DFT results

Formula; Case; Functional; Remark; Result
the gas-phase ligand exchange VCl4 + Al(CH3)3 → V(CH3)Cl3 + Al(CH3)2Cl; -; r2SCAN-D4//ωB97X-D3(BJ); "not checked against measurements; part of the path wasn't followed, so the barrier may be higher"; transition-state enthalpy at 298 K (relative to the separated reactants, doublet path) -19.2 kJ/mol
gas-phase oxidative addition Ru(C2H5)Cp(CO) + H2 → RuH2(C2H5)Cp(CO); -; PBE0-D3(BJ)//ωB97X-D3(BJ); "the same calculation in ωB97M-V missed its lab check on activation energies; part of the path wasn't followed, so the barrier may be higher; a lower saddle may exist; one step's saddle wasn't found in DFT"; transition-state enthalpy at 298 K (relative to the separated reactants, singlet path, step 1 of 2) 58.1 kJ/mol
gas-phase proton-transfer reaction NbBr5 + N2H4 → Nb(NH2NH)Br4 + HBr; -; r2SCAN-D4//ωB97X-D3(BJ); the same calculation in ωB97M-V missed its lab check on activation energies; transition-state enthalpy at 298 K (relative to the separated reactants, singlet path, step 2 of 2) -58.8 kJ/mol
gas-phase proton-transfer reaction RhCl(PF3)2 + N2H4 → Rh(NH2NH)(PF3)2 + HCl; -; PW6B95-D3(BJ)//ωB97X-D3(BJ); the same calculation in ωB97M-V missed its lab check on activation energies; transition-state enthalpy at 298 K (relative to the separated reactants, singlet path, step 1 of 2) -51.2 kJ/mol
the gas-phase ligand exchange CrO2Cl2 + BH3 → CrH(O)2Cl + BH2Cl; -; ωB97M-V//ωB97X-D3(BJ); not checked against measurements; transition-state enthalpy at 298 K (relative to the separated reactants, singlet path, step 2 of 2) -32.1 kJ/mol
the gas-phase oxidative addition RhCp + CH4 → RhH(CH3)Cp; -; CCSD(T)//ωB97X-D3(BJ); "the same calculation in ωB97M-V missed its lab check on activation energies; its basis overbinds saddles with such heavy atoms, so the barrier is probably too low"; transition-state enthalpy at 298 K (relative to the separated reactants, singlet path, step 2 of 2) -16.2 kJ/mol
the gas-phase oxidative addition Ru(CH2CHCH2)2 + SiH2Cl2 → RuH(CH2CHCH2)2(SiHCl2); -; PBE0-D3(BJ)//ωB97X-D3(BJ); the same calculation in ωB97M-V missed its lab check on activation energies; transition-state enthalpy at 298 K (relative to the separated reactants, singlet path, step 2 of 2) -156.0 kJ/mol
gas-phase ligand-exchange reaction NbCl5 + Al(CH3)3 → Nb(CH3)Cl4 + Al(CH3)2Cl; -; PBE0-D3(BJ)//ωB97X-D3(BJ); not checked against measurements; transition-state enthalpy at 298 K (relative to the separated reactants, singlet path, step 2 of 2) -62.0 kJ/mol
gas-phase ligand exchange Ir(acac)(CO)2 + AlCl3 → IrCl(CO)2 + Al(acac)Cl2; acac: acetylacetonate; PBE0-D3(BJ)//ωB97X-D3(BJ); not checked against measurements; transition-state enthalpy at 298 K (relative to the separated reactants, singlet path, step 2 of 2) -125.3 kJ/mol
gas-phase ligand-exchange reaction Co(CH2CHCH2)(CO)3 + AlCl3 → CoCl(CO)3 + Al(CH2CHCH2)Cl2; -; ωB97M-V//ωB97X-D3(BJ) (ωB97X-V for some structures); not checked against measurements; transition-state enthalpy at 298 K (relative to the separated reactants, singlet path, step 1 of 2) -13.6 kJ/mol
gas-phase silylation Ir(acac)(cod) + SiH4 → Ir(SiH3)(cod) + Hacac; Hacac: acetylacetone (enol), acac: acetylacetonate, cod: 1,5-cyclooctadiene; r2SCAN-D4//ωB97X-D3(BJ); not checked against measurements; transition-state enthalpy at 298 K (relative to the separated reactants, singlet path, step 2 of 2) 53.9 kJ/mol
gas-phase reaction of Ir(acac)(CO)2 with SiCl4 to give IrCl(CO)2 and SiCl3OC(CH3)(CHC(CH3)(O)) by ligand exchange; acac: acetylacetonate; PBE0-D3(BJ)//ωB97X-D3(BJ); not checked against measurements; transition-state enthalpy at 298 K (relative to the separated reactants, singlet path, step 1 of 2) 92.1 kJ/mol